{"compound": "SrH2", "system": "(111) film, about 10 Å thick, with Br for the outermost H", "method": "RPBE", "ionization energy [eV]": 6.7}
{"compound": "ZrSSe", "system": "two-dimensional structure", "method": "hybrid DFT (HSE06)", "remark": "doubtful", "ionization energy [eV]": 6.3}
{"compound": "InGaNAs (11-20)", "space_group": "R3m", "system": "7.4 Å thick", "method": "PW91", "remark": "doubtful: the cell's symmetry or starting geometry may have kept it from a lower structure", "ionization energy [eV]": 4.7}
{"compound": "Hf4ZrS10", "system": "sheet", "method": "TPSS", "ionization energy [eV]": 6.4}
{"compound": "AlBN2 (11-20)", "space_group": "R3m", "system": "8.5 Å thick", "method": "DFT (r2SCAN)", "ionization energy [eV]": 5.2}
{"compound": "GeSi2N4", "space_group": "P21/m", "system": "(010) surface, 4.4 Å film", "method": "DFT (PBE)", "ionization energy [eV]": 5.9}
{"compound": "SnGeO4", "space_group": "Cmmm", "system": "(010) surface, 6.6 Å film", "method": "DFT (PBE)", "ionization energy [eV]": 7.9}
{"compound": "NaCl-type thallous bromide (001)", "system": "13.5 Å thick", "method": "optB88-vdW", "ionization energy [eV]": 5.6}
{"compound": "tetragonal germanium oxide (100)", "system": "6.6 Å thick", "method": "PBE+D3", "ionization energy [eV]": 8.4}
{"compound": "ordered ZnSe0.2Te0.8 (11-20)", "space_group": "R3m", "system": "8.5 Å thick", "method": "DFT (PBEsol)", "ionization energy [eV]": 5.3}
{"compound": "ordered Mg0.8Zn0.2O (110)", "space_group": "I4/m", "system": "18.9 Å thick", "method": "DFT (PBE)", "ionization energy [eV]": 4.7}
{"compound": "β-trisilicon tetranitride (0001)", "space_group": "P63/m", "system": "5.9 Å thick", "method": "vdW-DF", "ionization energy [eV]": 6.2}
{"compound": "GeSb2Se2Te2", "space_group": "R3m", "system": "sheet, 1 layer", "method": "hybrid DFT (HSE06)", "remark": "doubtful: the step to a band edge, which was taken from another method's bands, may not hold here", "ionization energy [eV]": 4.6}
{"compound": "chromium(III) oxide chloride", "system": "neutral V_{O} in a sheet, cell size N_atoms = 24", "method": "DFT (LDA)", "ionization energy [eV]": 5.5}
{"compound": "PbSnO2", "space_group": "P4mm", "system": "sheet, 1 layer", "method": "hybrid DFT (HSE06)", "remark": "doubtful", "ionization energy [eV]": 6.3}
{"compound": "CuPt-ordered GaAs0.5Sb0.5 (11-20)", "system": "4.2 Å thick", "method": "DFT (PBE)", "ionization energy [eV]": 4.9}
{"compound": "Al3P2As (100)", "space_group": "I-4m2", "system": "7.9 Å thick", "method": "vdW-DF-C09", "ionization energy [eV]": 5.5}
{"compound": "BiSbI6", "space_group": "R3", "system": "two-dimensional structure, 1-layer slab", "method": "PBE+D3", "ionization energy [eV]": 6.2}
{"compound": "15R-ZnS", "space_group": "R3m", "system": "(11-20) surface, 3.8 Å film", "method": "DFT (LDA)", "ionization energy [eV]": 6.2, "experiment": "ZnS (phase not stated): ionisation energy 7.5 eV"}
{"compound": "ordered Mg0.75Zn0.25O (110)", "space_group": "P4/mmm", "system": "4.3 Å thick", "method": "PBE+D3(BJ)", "ionization energy [eV]": 4.9}
{"compound": "CdZnSe2", "space_group": "P3m1", "system": "(11-20) surface, 8.3 Å film", "method": "HSE06@PBE", "ionization energy [eV]": 6.4}
{"compound": "ordered Ge0.75Si0.25 (10-10)", "space_group": "P63mc", "system": "H-terminated 6.8 Å slab", "method": "PBE+D3(BJ)", "ionization energy [eV]": 4.5}
{"compound": "ordered MgCl1.5Br0.5 (11-20)", "space_group": "P-6m2", "system": "6.5 Å thick", "method": "PBE+D3(BJ)", "ionization energy [eV]": 6.7}
{"compound": "HfTiO4", "space_group": "P-421m", "system": "(100) surface, 9.4 Å film", "method": "DFT (PBEsol)", "ionization energy [eV]": 7.6}